When MgGeBi2 (space group P4/mmm) (lattice parameters set to MgSnBi2 values) is calculated with rSCAN (remark: doubtful), the D(E) averaged from about 0.2 eV below to about 0.2 eV above EF is 0.500 states/eV per atom and the average electron speed at the Fermi level is 9.236 10⁵ m/s.

When CuCNS (space group P63mc) is calculated with PBEsol, the orientationally averaged effective hole mass (harmonic average) is 0.716 m₀.